Computed values

Formula & Symmetry & Case & Functional & Result \\
\hline
CuGaGeTe$_{4}$ & I-4 & - & r2SCAN & n$_{o}$ 3.614; refractive index for polarisation parallel to the c-axis 3.585 \\
AgSb$_{5}$O$_{13}$ & Cmcm & at 300 kelvin & r2SCAN & cutoff frequency for 50% of the phonon heat transport 102 cm-1; cutoff frequency for 90% of the phonon heat transport 267 cm-1 \\